Simulation summary

formula; symmetry; system; functional; calculated band gap [eV]
Rb2HgGeSe4; I-42m; (100) in-plane biaxial strain of -1%; r2SCAN meta-GGA; 1.85
GaAl2P2As; P3m1; P = 0.5 GPa; GW (G0W0 from HSE06); 2.25
KRhS2; R-3m; -; evGW@r2SCAN; 0.29
CdTiTeO6; P312; -; mTASK; 3.39